alpha-Sr₃(PO₄)₂ (R3̄m), (011̄5) surface plane, outermost layer O, subsurface 2 O
functional: r2SCAN meta-GGA
theoretical Eg,surf: 5.15 eV

LaCuTeSe (P21/c), (011) surface, ending in Cu over Te
functional: r²SCAN+rVV10
theoretical Eg,surf: 0.67 eV

Br5 Rb1 Sn2 (I4/mcm), (001) surface plane, outermost layer half a layer of Sn₂Br, subsurface 2 Br
functional: r²SCAN+rVV10
theoretical Eg,surf: 2.54 eV

C8H9CoNO6 (P-1), (010) surface, ending in H over H, O and H
functional: r²SCAN+rVV10
theoretical Eg,surf: 1.82 eV

Ba2ZrF8 (Pnma), (011) surface, ending in F over Ba, F, F and 2 F
functional: r2SCAN meta-GGA
theoretical Eg,surf: 6.77 eV

Ba1 Mg2 Sb2 (P3̄m1), (101̄1) surface plane, outermost layer Mg, subsurface Sb
functional: r²SCAN+rVV10
theoretical Eg,surf: 1.16 eV

F7 K2 Pa1 (C2/c), (101̄) surface plane, outermost layer F, subsurface K
functional: r2SCAN meta-GGA
theoretical Eg,surf: 4.63 eV

VS3 (P21/m), (102) surface, ending in half a plane of S over S, V, S, S, half a plane of S and S
functional: r²SCAN+rVV10
theoretical Eg,surf: 0.06 eV

Ga2 Mg1 O4 (P4₁22), (100) surface plane, outermost layer half a layer of Ga₂O₄, subsurface MgGa₃O₄
functional: r2SCAN meta-GGA
theoretical Eg,surf: 2.92 eV

double perovskite Ca₂NiWO₆, (101̄) surface plane, outermost layer O, subsurface O
functional: r²SCAN+U
theoretical Eg,surf: 2.54 eV

CdI2-type MgI₂, (101̄1) surface plane, outermost layer I, subsurface Mg
functional: r²SCAN+rVV10
theoretical Eg,surf: 4.08 eV

Lu2 O5 Si1 (P2₁/c), (101̄) surface plane, outermost layer O, subsurface O, O and Lu
functional: r2SCAN meta-GGA
theoretical Eg,surf: 4.91 eV

CaZn2P2 (P-3m1), (10-12) surface, ending in P over Zn
functional: r2SCAN meta-GGA
theoretical Eg,surf: 1.12 eV

FeMo2S4 (C2/c), (001) surface, ending in half a plane of Fe over S
functional: r2SCAN meta-GGA
theoretical Eg,surf: 0.30 eV

β-FeP4 (C2/c), (010) surface, ending in FeP2 over 2 P
functional: r2SCAN meta-GGA
theoretical Eg,surf: 0.00 eV

Ga2GeO5 (Pnnm), (110) surface, ending in 2 O over half a plane of Ga2Ge2O2 and O
functional: r2SCAN meta-GGA
theoretical Eg,surf: 1.82 eV

P1 Rh1 Sb1 (P2₁/c), (001) surface plane, outermost layer Sb, subsurface P
functional: r2SCAN meta-GGA
theoretical Eg,surf: 0.00 eV

YAG (Y₃Al₅O₁₂) (Ia3̄d), (110) surface plane, outermost layer half a layer of Al, subsurface O
functional: r2SCAN meta-GGA
theoretical Eg,surf: 3.15 eV

Ba3 Lu2 O6 (I4/mmm), (001) surface plane, outermost layer O, subsurface Ba
functional: r2SCAN meta-GGA
theoretical Eg,surf: 2.65 eV

Ca2 O8 Ti3 (C2/m), (110) surface plane, outermost layer O, subsurface O and CaTi
functional: r2SCAN meta-GGA
theoretical Eg,surf: 3.09 eV

Ce1 Cl6 Cs2 (P3̄m1), (101̄0) surface plane, outermost layer CsCl, subsurface 2 Cl
functional: r²SCAN+rVV10
theoretical Eg,surf: 1.86 eV

ilmenite-type LiNbO₃, (101̄4) surface plane, outermost layer O, subsurface 2 O
functional: r2SCAN meta-GGA
theoretical Eg,surf: 4.21 eV

Bi1 Mn1 O5 P1 (P2₁/c), (010) surface plane, outermost layer O, subsurface O
functional: r²SCAN+U
theoretical Eg,surf: 2.75 eV

Ba1 O17 Si5 Y4 (P2₁/m), (010) surface plane, outermost layer half a layer of O, subsurface O and Y
functional: r2SCAN meta-GGA
theoretical Eg,surf: 4.52 eV